DFT results

We ran DFT-r2SCAN on PrCuCd in P6̄2m and found that its colour CIELAB (L*) is 80, its colour CIELAB (a*) is -3, its colour CIELAB (b*) is 6 and its colour CIELAB (C*) is 7. We ran DFT-r2SCAN on Y5RuPd2 in Pbam and found that its wavelength (dip in reflectance) is 520 nm and its reflectance (dip in reflectance) is 45 %. When Ag₅NpBr₁₂ in P1̄ is calculated with r²SCAN+rVV10, the net magnetic moment is 0.00 μB per atom. We ran DFT-r2SCAN on Hf₄AlC₂O in P6̄m2 and found that its mean Bader basin volume (Hf) is 13.1 Å³, its mean Bader basin volume (Al) is 23.2 Å³, its mean Bader basin volume (C) is 13.3 Å³ and its mean Bader basin volume (O) is 12.6 Å³. When Sr₂Pt₄ZnGa₃ in P4̄m2 is calculated with DFT-r2SCAN, the width of hyperbolic range is 0.00 eV and the mean interband ε2 from 800 to 2500 nm is 40. When Sr₂PdPt₃In₄ in P4̄m2 is calculated with DFT-r2SCAN, the electrons per atom (filled shells, In 5p) is 2.2 and the band centre from the Fermi level (filled shells, In 5p) is -2.91 eV. When Tl₂Cu₂SnS₄ in Ibam is calculated with DFT-r2SCAN, the bulk modulus is 38 GPa. When C₁₂H₂₂N₆O₁₀ in P1̄ is calculated with DFT-HSE06, the theoretical least direct gap is 4.27 eV and the theoretical band gap with spin-orbit coupling is 4.25 eV.